Computed values

Pd on Si's site in diamond cubic Si (Fd-3m) (charge -1, spin 1/2, about C1 symmetry, nucleus: Si with 4 Si at 2.34 to 2.36 Å, 3.85 Å from the atom with the most spin) was studied in r2SCAN on HSE06 geometries (remark: not the lowest state that a search found; the ground state is unsure), where its Voronoi spin population of the atom equals 0.036 electrons.